Simulation summary

Task: estimate the MACE-MPA-0+D3(BJ) (machine-learned potential) result for Sn₃S₄Se₂ (P3m1) (+3.6% biaxial strain parallel to (0001)).
Answer: energy relative to the unstrained cell 25.46 meV/atom and mean in-plane stress, positive in tension 4.431 GPa

Q: What does SevenNet-l3i5 (machine-learned potential) give for Zr₂LaKO₆ (I4̄2m) ((001) plane strained biaxially by +2.4%, remaining dimensions unchanged)?
A: The energy relative to the unstrained cell is 15.85 meV/atom and the mean in-plane stress, positive in tension is 7.018 GPa.

Task: estimate the PBE+D3(BJ) result for alpha-TiNBr (-0.75% biaxial strain parallel to (001)).
Answer: energy relative to the unstrained cell 1.545 meV/atom and mean in-plane stress, positive in tension -1.765 GPa

Q: What does DFT-PBE give for MoW₂N₃ (P3m1) (-1% biaxial strain parallel to (0001)) (remark: doubtful)?
A: The energy relative to the unstrained cell is 3.382 meV/atom.

Task: estimate the SevenNet-l3i5 (machine-learned potential) result for a freestanding sheet of Re₂TaS₅Se (in-plane uniaxial ε = +2.4%, ⊥ shortest lattice translation, other dimensions kept constant).
Answer: energy relative to the unstrained cell 5.009 meV/atom and uniaxial stress, positive in tension 2.177 N/m

Task: estimate the DFT-PBEsol result for Pb2SnTiO6 (Amm2) (+1% biaxial strain in the (001) plane, other dimensions held).
Answer: energy relative to the unstrained cell 2.429 meV/atom and mean in-plane stress, positive in tension 3.331 GPa

Q: What does rev-vdW-DF2 give for hexagonal GeSb₄Te₇ (P3̄m1) (-2% biaxial strain parallel to (0001))?
A: The energy relative to the unstrained cell is 5.726 meV/atom and the mean in-plane stress, positive in tension is -1.507 GPa.

Task: estimate the rigid-ion Morse (force field) result for hexagonal TiBaO₃ (P6₃/mmc) (uniaxially strained by -1% along [0001]).
Answer: energy relative to the unstrained cell 1.186 meV/atom and uniaxial stress, positive in tension -2.869 GPa

Q: What does DFT-PBEsol give for FeAs₄ (C2/c) ((100) plane strained biaxially by +4.5%, remaining dimensions unchanged)?
A: The energy relative to the unstrained cell is 52.91 meV/atom and the mean in-plane stress, positive in tension is 9.515 GPa.

Task: estimate the rigid-ion Morse (force field) result for Zr₃GeO₈ (Immm) (uniaxially strained by +1% along [010]).
Answer: energy relative to the unstrained cell 1.803 meV/atom and uniaxial stress, positive in tension 4.773 GPa

Q: What does DFT-PBE give for greenockite (CdS) (+1% biaxial strain parallel to (0001))?
A: The energy relative to the unstrained cell is 1.454 meV/atom and the mean in-plane stress, positive in tension is 0.884 GPa.

Task: estimate the PET-OMAD-S+D3(BJ) (machine-learned potential) result for W₂S₃Se (P3m1) (+1% biaxial strain parallel to (0001)).
Answer: energy relative to the unstrained cell 3.220 meV/atom and mean in-plane stress, positive in tension 2.969 GPa

Task: estimate the DFT-PBE result for Zr₂La₂O₇ pyrochlore (uniaxially strained by +3% along [001]).
Answer: energy relative to the unstrained cell 8.250 meV/atom and uniaxial stress, positive in tension 6.171 GPa

Q: What does PET-MAD-S 1.6 (machine-learned potential) give for cubic perovskite AlLaO₃ (+3% biaxial strain parallel to (111))?
A: The energy relative to the unstrained cell is 25.80 meV/atom and the mean in-plane stress, positive in tension is 12.15 GPa.

Q: What does MACE-MPA-0 (machine-learned potential) give for famatinite AlGa₃As₄ (uniaxially strained by +3% along [100])?
A: The energy relative to the unstrained cell is 3.443 meV/atom and the uniaxial stress, positive in tension is 1.565 GPa.

Q: What does DFT-r2SCAN give for a sheet of GeSb2STe3 (+3% uniaxial strain in its plane, at right angles to a shortest lattice vector, other dimensions held)?
A: The energy relative to the unstrained cell is 4.085 meV/atom and the uniaxial stress, positive in tension is 2.034 N/m.

Q: What does MACE-MPA-0+D3(BJ) (machine-learned potential) give for cubic Ag2O (Pn-3m) (+1.6% biaxial strain in the (110) plane, other dimensions held)?
A: The energy relative to the unstrained cell is 3.815 meV/atom and the mean in-plane stress, positive in tension is 2.046 GPa.

Q: What does DFT-PBE give for AlGaPSb (R3m) (+1% biaxial strain parallel to (0001))?
A: The energy relative to the unstrained cell is 2.020 meV/atom and the mean in-plane stress, positive in tension is 1.334 GPa.

Q: What does PET-OMat-S (machine-learned potential) give for Al₂Ni₉Pd (P4/mmm) (-1% biaxial strain parallel to (001))?
A: The energy relative to the unstrained cell is 1.541 meV/atom and the mean in-plane stress, positive in tension is -2.202 GPa.

Q: What does DFT-PBEsol give for Sn₂Ge₃S₂Te₃ (Cm) (uniaxially strained by -2.4% along [010])?
A: The energy relative to the unstrained cell is 3.214 meV/atom and the uniaxial stress, positive in tension is -1.637 GPa.

Q: What does DFT-PBE give for CuPt-ordered Ga₂PAs (R3m) (-1.5% biaxial strain parallel to (112̄0))?
A: The energy relative to the unstrained cell is 5.063 meV/atom and the mean in-plane stress, positive in tension is -2.387 GPa.

Q: What does DFT-PBE give for AlGaAsSb (R3m) (+1.6% biaxial strain parallel to (0001))?
A: The energy relative to the unstrained cell is 5.182 meV/atom and the mean in-plane stress, positive in tension is 1.892 GPa.

Task: estimate the PET-OMat-S (machine-learned potential) result for WC-type NbN (-0.8% biaxial strain parallel to (101̄0)).
Answer: energy relative to the unstrained cell 3.088 meV/atom and mean in-plane stress, positive in tension -5.778 GPa

Q: What does PET-OMat-S+D3(BJ) (machine-learned potential) give for Zr₂HfSiO₈ (C2/m) (uniaxially strained by -2% along [100])?
A: The energy relative to the unstrained cell is 2.009 meV/atom and the uniaxial stress, positive in tension is -2.763 GPa.